DFT results

We ran r2SCAN+rVV10 on the (010) ThZrTiO₆ surface [Cm, No. 8] (film thickness 5.8 Å) and found that its electron affinity is 2.6 eV.
We ran MS-B86bl on a sheet of ZrSnTe4 and found that its calculated band gap is 0.0 eV.
When a (100)-oriented surface of barium copper sulfur fluoride (BaCuSF) [P4/nmm, No. 129] (film thickness 16.1 Å) is calculated with HSE, the mean distance to the nearest neighbour is 2.448 Å, the distance between the film's outermost nuclei is 15.07 Å and the shortest distance between two atoms is 2.246 Å.
When the (110) Heusler ScPd₂Al surface (film thickness 6.7 Å) is calculated with vdW-DF-cx (remark: doubtful: it includes the strain energy of another functional's geometry), the surface energy is 1.7 J/m2.